Calculated properties

1. HfAgSn2 (No. 51): r²SCAN volume 21.4 Å³/atom
2. Sr4CuO5 (Cmcm): HSE volume 16.1 Å³/atom
3. Ti2O3(SO4) (No. 15): r²SCAN+rVV10 volume 10.9 Å³/atom
4. SrZnTe2 (No. 156): r²SCAN volume 34.0 Å³/atom
5. Be7O4N2 (No. 194): r²SCAN+rVV10 energy of formation -2.30 eV/atom
6. ThC (No. 164): r²SCAN density 10.62 g/cm³, energy above competing phases 37 meV/atom, cohesive energy 7.15 eV/atom, states at Fermi level 0.63 per eV per atom; vs experimental value: ThC (cubic, Fm-3m): density 10.6 g/cm³ (298 K), cohesive energy 7.35 eV per atom (atomization energy from thermochemical data at 298 K)
7. Mg2AsBr (No. 122): r²SCAN volume 28.4 Å³/atom
8. YMn2SnSi (No. 107): r²SCAN volume 19.3 Å³/atom